HgGa4Sb4Se [No. 160] | r²SCAN+rVV10 | nearest neighbours (Ga–Se) 2.42 Å | nearest neighbours (Ga–Sb) 2.64 Å | nearest neighbours (Hg–Sb) 2.72 Å
In4GeS4 [No. 205], (100) slab, In termination above In and 2 S | r2SCAN | outer atoms move out from slab middle (In) -1.01 Å
ZnGa2O4 (zinc gallate) [No. 74], Zn monovacancy | r²SCAN with HSE06 band edges (remark: further charges may be stable) | transition level above valence band (-1/-2) 1.19 eV | transition level below conduction band (-1/-2) 2.18 eV
orthorhombic ZnSb [Pbca], N on Sb's site, in the growth that favours it most | r²SCAN with HSE06 band edges | formation energy with Fermi level in mid gap 2.61 eV
ScSbSe3 [No. 11], Se-site F, site 2e at 0.09 0.25 0.83 | r²SCAN+rVV10 with HSE06 band edges | unpaired electrons (charge +1) 0.00 | unpaired electrons (charge 0) 1 | unpaired electrons (charge -1) 0.00
luzonite-type InGa3P4 [No. 215], In-on-Ga antisite, in the growth that favours it most | r²SCAN with HSE06 band edges | formation energy with Fermi level in mid gap 0.05 eV
AgBi2Se3Cl [No. 11], Ag-site Sr, in the growth that favours it most | r²SCAN+rVV10 with HSE06 band edges | formation energy with Fermi level in mid gap 1.57 eV
CoAl0.233Zr0.767 [Pm-3m], random alloy | r2SCAN | volume 15 Å³ per atom
tetragonal yttrium oxyfluoride, Y-site Zr, in the growth that favours it most | r²SCAN with HSE06 band edges | formation energy with Fermi level in mid gap -0.35 eV
LaY7O12 [No. 15], O-site F, site 8f at 0.13 0.36 0.03, in the growth that favours it most | r²SCAN with HSE06 band edges (remark: further charges may be stable) | formation energy with Fermi level in mid gap -1.04 eV
Zr3Ru4Sb [No. 166], (10-11) slab, a half-occupied layer of Sb termination above Ru | r2SCAN | work function 3.9 eV
Mg8B5N10I [No. 74], Mg-site Li, site 8i at 0.2 0.25 0.03, in the growth that favours it most | r²SCAN with HSE06 band edges (remark: further charges may be stable) | formation energy with Fermi level in mid gap 1.99 eV
Y3ScO6 [No. 206], (110) slab, YO3 termination above 2 Y, from the bulk band edges | HSE06 | electron affinity 0.1 eV
Cu2AlBSe4 [No. 82], (110) slab, Se termination above CuAl, from the bulk band edges | r2SCAN | ionization energy 5.2 eV
BaAg2Sn2 [No. 139], (101) slab, Ba termination above Ag and, on the other side, Ag termination above Sn | r2SCAN | mean surface energy 0.75 J/m² | mean tensile surface stress averaged over directions 0.6 N/m
LaHP2O7·3H2O [No. 41] | r²SCAN+rVV10 | formation energy -2.0 eV per atom
CaGa2S4 (calcium thiogallate) [No. 70], H interstitial | r²SCAN with HSE06 band edges | transition level above valence band (+1/-1) 2.02 eV | transition level below conduction band (+1/-1) 1.94 eV
hexagonal lanthanum oxide [No. 164], La-site Sr adjacent to a La monovacancy | HSE06 (remark: Sr_La–v_La(+1) can rearrange into a lower defect; the host may rearrange around Sr_La–v_La(+1); a lower state of Sr_La–v_La(+1) may be missing; the host may rearrange around Sr_La(+1); the host may rearrange around v_La(0)) | binding energy (positive if they attract) (Sr_La(+1) + v_La(0) → Sr_La–v_La(+1)) 1.52 eV
TaNiB2 [No. 62], (100) slab, 2 Ni termination above Ta and, on the other side, Ta termination above B | r2SCAN | mean surface energy 3.21 J/m² | mean tensile surface stress averaged over directions 3.2 N/m
Ag2SnSe2S [Cmc21], Sn on Ag's site, in the growth that favours it most | r²SCAN+rVV10 with HSE06 band edges (remark: further charges may be stable) | formation energy with Fermi level in mid gap 0.92 eV
MnPd0.75Ni0.25 [P4/mmm], random alloy | r2SCAN | volume 14 Å³ per atom
Pa3Rh3Sb4 [No. 220], Rh monovacancy | HSE06 (remark: further charges may be stable) | transition level above valence band (+1/0) 0.36 eV | transition level below conduction band (+1/0) 0.55 eV | transition level above valence band (0/-1) 0.40 eV | transition level below conduction band (0/-1) 0.51 eV
Ba2ScO4 [No. 139], (101) slab, a half-occupied layer of O termination above Ba | r2SCAN | outer atoms move out from slab middle (O) -0.15 Å
Co0.233Ru0.767Ga [No. 221], random solid solution | r2SCAN | formation energy -0.3 eV per atom